Computed values

beta-gallium sesquioxide, Cl_O–Mg_Ga, charge +1, spin 1/2, on the O site with 3 Ga at a mean 1.91 Å and the Ga site with 6 O at a mean 2.00 Å, about C1 symmetry, nucleus: Ga with 6 O at 1.93 to 2.09 Å, 2.09 Å from the atom with the most spin
functional: r2SCAN on HSE06 geometries
C_Q(⁶⁹Ga): 14.8 MHz
integrated spin magnetization in the atom's Voronoi volume: -0.007 electrons

wurtzite gallium mononitride in P63mc, Mn_Ga–O_N, charge +1, spin 2, about Cs symmetry, nucleus: Ga with 4 N at 1.93 to 1.95 Å, 3.23 Å from the atom with the most spin, mean of 2 alike
functional: DD-PBE0 on HSE06 geometries
C_Q(⁶⁹Ga): -3.81 MHz
integrated spin magnetization in the atom's Voronoi volume: 0.013 electrons